Calculated properties

compound, symmetry, functional, result
Ca₃NBr₃, P2₁/m, HSE06, calculated electronic band gap 3.7 eV
YPd₂P₂, P4/nmm, r2SCAN, density of states at the Fermi energy 0.28 per eV per atom
La₃AsP₂, I4/mmm, r2SCAN+rVV10, density of states at the Fermi energy 0.019 per eV per atom
Bi2Sn3S6, C2/m, r2SCAN+SOC, r2SCAN band gap with spin-orbit coupling 0.06 eV